Simulation summary

Q: What does r²SCAN give for a Ga atom (bonded to 4 O; 2.82 Å from the defect) at interstitial H (charge -1; as H on metal; nearest metals Zn at 1.6 Å, Ga at 1.8 Å, Ga at 2.7 Å, Ga at 2.8 Å and Ga at 2.8 Å) in amorphous Ga-Zn oxide (Ga:Zn = 5:1) (remark: such values missed their lab check; a learned potential made the glass; usually not the lowest form at this charge)?
A: The ⁷¹Ga quadrupole coupling C_Q (eQV_zz/h) is 10.9 MHz and the quadrupolar asymmetry parameter ηQ is 0.08.

Q: What does rev-vdW-DF2 give for atomic I adsorbate on Si-terminated tetragonal WSi₂(112) with a preadsorbed CH₃ density of 4.8 per nm² (surface cell area 1.24 nm²) (remark: the surface itself rearranges)?
A: The q_ads (Bader) is -0.35 e, the change in surface work function after adsorption is -0.10 eV and the highest-frequency harmonic mode of the adsorbate is 100 cm-1.

Task: estimate the G0W0 from r2SCAN + r2SCAN relaxation energies result for interstitial Pd in zinc-blende CdS [F-43m] (remark: a lower state may be missing; less sure for a partly filled d or f shell; not converged with the cell's size; not checked against measurements).
Answer: donor level (+1/0) above Ev 1.19 eV

Task: estimate the LDA result for monoclinic (P21/c) ZrO2 with La on 6.25% of the cation sites and compensating vacancies on 1.56% of the O sites (clamped to the polar phase's (001) plane at 0% biaxial strain, in its own lowest orientation, one quasi-random Zr30La2O63 cell) (remark: not checked against measurements).
Answer: energy referenced to the polar Pca21 film -10.5 meV per formula unit

Q: What does r²SCAN give for one additional Ti atom in an amorphous SiOₓ network with x = 1.5 (in the +3 charge state, mean over the most stable site of each cell) (remark: this method missed its lab check; the glass is a bond-switching model)?
A: The nearest-neighbor distance of Ti is 2.02 angstrom.

Task: estimate the r2SCAN+rVV10//rev-vdW-DF2 result for the transfer of one iodine atom from SiH₂I₂* to the surface, leaving SiH₂I*, on Cl-modified NiSi(111) (Ni/Si-terminated, 6.9 preadsorbed Cl/nm²) (surface cell area 1.16 nm²) (remark: the same calculation in rev-vdW-DF2 missed its lab check on clean surfaces' barriers; the barrier may be too low, as DFT didn't follow the whole path).
Answer: Ea,rev (from separately adsorbed products) 1.83 eV and transition-state energy referenced to the vapor-phase reactant 0.82 eV

Task: estimate the RPBE on r2SCAN geometries result for interstitial Re in amorphous Ru₄₆W₂₈N₂₆ (geometry-optimized from the largest cavities, site average) (remark: the same calculation in r2SCAN missed its lab check; a learned potential made the glass; single hops understate the barrier to diffusion).
Answer: min Em (single hop) 1.43 eV

Task: estimate the r2SCAN+rVV10 result for the etch step I(g) → I (on its neighbour Ge), with the surface's Ge-Ge (the named bond) parted, which frees GeI3 (the first reaction of I• near the Ge-Ge back bond of (*Ge)GeI3) on Ge(111):H with one H per top Ge (1.25 nm² surface cell) (remark: without the halogen atom's spin-orbit coupling).
Answer: ZPE correction to the transition-state energy (vs. separated reactants) -0.01 eV, zero-point vibrational energy correction to the adsorption energy before reaction 0.01 eV and difference in zero-point vibrational energy between the product and the separated reactants 0.01 eV

Task: estimate the RPBE//rev-vdW-DF2 result for Ru(CO)₅(a) → Ru(CO)₄(a) + CO(a) on Ru(0001) precovered with 7.5 × 10¹⁴ NH/cm² (surface cell area 1.59 nm²) (remark: the layer has a lower arrangement that the search missed; any barrier to entering the layer is left out; the top lies below the separated reactants or products).
Answer: transition-state energy referenced to the vapor-phase reactant -1.67 eV

Task: estimate the HSE06 (partly with r2SCAN force constants) + T-matrix and Boltzmann transport result for a P substitutional on Si in β-trisilicon tetranitride (charge state -3, off-site P (interstitial–vacancy-like), free-carrier scattering neglected, defect concentration 1×10²⁰ cm⁻³, directionally averaged) (remark: the same calculation in r2SCAN missed its lab check on dopants that give free carriers; the defect's scattering is probably a little low; may not be converged in the phonon mesh; this method makes the pure crystal's conductivity far too high).
Answer: lattice thermal conductivity κL at 200 K 123 W/m·K, lattice thermal conductivity κL at 400 K 64.7 W/m·K and lattice thermal conductivity κL at 600 K 46.5 W/m·K

Task: estimate the harmonic transition-state theory on optB88-vdW//rev-vdW-DF2 result for Cu(cyclo-CCHCHCHCH)* → Cu* + cyclo-CCHCHCHCH* on Cu(111) (remark: the same calculation in rev-vdW-DF2 missed its lab check on barriers).
Answer: log10 of the reverse rate constant in s⁻¹ at 300 °C, per site at unit coverages 12.0

Task: estimate the GGA-PBEsol result for diffusion of the pair of substitutional Cl and a vacancy on Co sites along the coincidence interface of Si-terminated CoSi2(111) with β-Si3N4(0001) (coincidence-site match of 4:1 surface cells, θ = 0°, Si₃N₄ strain -1.2%, -1.2%) (remark: the same calculation in r2SCAN missed its lab check; an idealized interface; a path might leave an antisite behind; depends on the coverage, as the cell is narrow).
Answer: minimum migration barrier over directions, relative to the bulk value -0.07 eV and migration barrier in the easiest direction minus the bulk's, plus the segregation energy -1.34 eV